First-principles data

Within DFT (PBE), rutile GeO₂(001) surface (film thickness 7.3 Å) is found to have an ionization potential of 7.1 eV.